Simulation summary

Within HSE, Hf on La's site next to Hf on La's site in hexagonal La2O3 [P-3m1] (charge -1, spin 1/2, about C1 symmetry, nucleus: La with 7 O at 2.37 to 3.10 Å, with the most spin) (remark: this charge is never the stable one; the cell is far too small for this state; the isotropic part lacks core polarization) is found to have a ¹³⁹La A-tensor principal component (smallest in magnitude) of 46.1 MHz, an intermediate-magnitude principal value of the ¹³⁹La hyperfine tensor of 46.8 MHz and a ¹³⁹La A-tensor principal component (largest in magnitude) of 69.7 MHz.